Simulation summary

GaN(0001) with 0.75 ML NH2 and 0.25 ML NH3 together capping every top Ga atom, C atom (in CHO2, which has no bond to the surface; bonded to H and 2 O) of reacted HCOOH (split into CHO2 (with no bond to the surface) and H (on N)), coverage 0.95 per nm² / r2SCAN on r2SCAN+rVV10 geometries (remark: the slab has an unscreened polarization field; other products may be lower) / net Bader charge of the carbon atom in the ground state 1.67 e
thermal ALD of NiSi on Ni/Si-terminated NiSi(111) from Ni(EtCp)2, then SiHCl3, then H2, doses: 10 Pa for 2 s then 100 Pa for 10 s then 100 Pa for 10 s, with 5 s purges / a mean-field microkinetic model on RPBE//rev-vdW-DF2 (worse than guessing on published processes) (remark: this model missed its lab check; growth from the precursor alone may be false; the model has no sink for the precursor's carbon, so any that stays limits growth; no growth of NiSi; that may be false, as this functional puts deposition too far uphill) / net Ni loading per cycle at T = 400 °C 0.00 atoms/nm² / net Si loading per cycle at T = 400 °C 0.00 atoms/nm²